DFT results

* Mg3NiGa3 [C2/m]: r2SCAN meta-GGA Bader volume averaged over Mg sites 7.0 Å3, Bader volume averaged over Ni sites 20.3 Å3, Bader volume averaged over Ga sites 27.9 Å3
* CaAu2In2 [Pnma]: r2SCAN meta-GGA Bader volume averaged over Ca sites 15.3 Å3, Bader volume averaged over Au sites 29.3 Å3, Bader volume averaged over In sites 22.0 Å3
* Na2H2Se [C2/c]: r2SCAN meta-GGA Bader volume averaged over Na sites 10.1 Å3, Bader volume averaged over H sites 7.8 Å3, Bader volume averaged over Se sites 46.1 Å3
* Y2AgGa3 [Fmmm]: r2SCAN meta-GGA Bader volume averaged over Y sites 16.4 Å3, Bader volume averaged over Ag sites 24.2 Å3, Bader volume averaged over Ga sites 22.7 Å3
* Sr2Ag(PO4)2 [C2/m]: r2SCAN meta-GGA Bader volume averaged over Ag sites 19.8 Å3, Bader volume averaged over Sr sites 17.3 Å3, Bader volume averaged over P sites 2.8 Å3, Bader volume averaged over O sites 15.9 Å3
* LaZr5 [P-6m2]: r2SCAN meta-GGA Bader volume averaged over La sites 27.6 Å3, Bader volume averaged over Zr sites 24.4 Å3
* NaGa(SeO4)2 [C2/m]: r2SCAN meta-GGA Bader volume averaged over Na sites 9.0 Å3, Bader volume averaged over Ga sites 6.8 Å3, Bader volume averaged over Se sites 8.2 Å3, Bader volume averaged over O sites 15.3 Å3
* Zn2InCr3S8 [R-3m]: r2SCAN meta-GGA Bader volume averaged over Zn sites 13.7 Å3, Bader volume averaged over In sites 14.1 Å3, Bader volume averaged over Cr sites 9.8 Å3, Bader volume averaged over S sites 24.0 Å3
* SrPd4Sn4 [I4/m]: r2SCAN meta-GGA Bader volume averaged over Sr sites 24.0 Å3, Bader volume averaged over Pd sites 25.1 Å3, Bader volume averaged over Sn sites 22.3 Å3
* Ti2Ir5Pt [Pbam]: r2SCAN meta-GGA Bader volume averaged over Ti sites 8.3 Å3, Bader volume averaged over Ir sites 16.3 Å3, Bader volume averaged over Pt sites 16.7 Å3
* LaAg3Ga2 [Cmmm]: r2SCAN meta-GGA Bader volume averaged over La sites 23.2 Å3, Bader volume averaged over Ag sites 20.0 Å3, Bader volume averaged over Ga sites 18.7 Å3
* Sc4Ir3Ag [P4/mmm]: r2SCAN meta-GGA Bader volume averaged over Sc sites 10.1 Å3, Bader volume averaged over Ir sites 24.6 Å3, Bader volume averaged over Ag sites 25.2 Å3
* La4RuIn12 [Im-3m]: r2SCAN meta-GGA Bader volume averaged over La sites 24.1 Å3, Bader volume averaged over Ru sites 22.9 Å3, Bader volume averaged over In sites 26.7 Å3
* Zr5Si [Cmmm]: r2SCAN meta-GGA Bader volume averaged over Zr sites 20.4 Å3, Bader volume averaged over Si sites 24.7 Å3
* manganic fluoride (MnF3) [Pm-3m]: r²SCAN+U Bader volume averaged over Mn sites 7.4 Å3, Bader volume averaged over F sites 14.9 Å3
* C7H8ClCuN3O2 [P-1]: r²SCAN+rVV10 Bader volume averaged over Cu sites 10.8 Å3, Bader volume averaged over C sites 8.1 Å3, Bader volume averaged over O sites 16.2 Å3, Bader volume averaged over N sites 12.6 Å3, Bader volume averaged over H sites 5.3 Å3, Bader volume averaged over Cl sites 29.0 Å3
* RbAuBr2 [R-3m]: r²SCAN+rVV10 Bader volume averaged over Rb sites 29.2 Å3, Bader volume averaged over Au sites 37.0 Å3, Bader volume averaged over Br sites 40.7 Å3
* Hg3PaSe2F6 [C2/m]: r²SCAN+rVV10 Bader volume averaged over Hg sites 26.9 Å3, Bader volume averaged over Pa sites 14.8 Å3, Bader volume averaged over Se sites 26.8 Å3, Bader volume averaged over F sites 13.7 Å3
* Ba2Zn6Sn3 [P-62m]: r2SCAN meta-GGA Bader volume averaged over Ba sites 27.6 Å3, Bader volume averaged over Zn sites 20.3 Å3, Bader volume averaged over Sn sites 31.1 Å3
* Y3ThP4 [Cmmm]: r2SCAN meta-GGA Bader volume averaged over Y sites 15.3 Å3, Bader volume averaged over Th sites 21.8 Å3, Bader volume averaged over P sites 30.2 Å3
* C13H17Cl2NO [P21]: r²SCAN+rVV10 Bader volume averaged over C sites 9.2 Å3, Bader volume averaged over H sites 5.9 Å3, Bader volume averaged over O sites 19.4 Å3, Bader volume averaged over N sites 9.9 Å3, Bader volume averaged over Cl sites 31.9 Å3
* La3Ni8Zn [R3m]: r2SCAN meta-GGA Bader volume averaged over La sites 19.0 Å3, Bader volume averaged over Ni sites 13.9 Å3, Bader volume averaged over Zn sites 14.7 Å3
* Sc5ZrAu6 [Immm]: r2SCAN meta-GGA Bader volume averaged over Sc sites 10.9 Å3, Bader volume averaged over Zr sites 16.5 Å3, Bader volume averaged over Au sites 27.0 Å3
* Au2HfTe3 [C2/m]: r²SCAN+rVV10 Bader volume averaged over Au sites 24.3 Å3, Bader volume averaged over Hf sites 14.6 Å3, Bader volume averaged over Te sites 32.6 Å3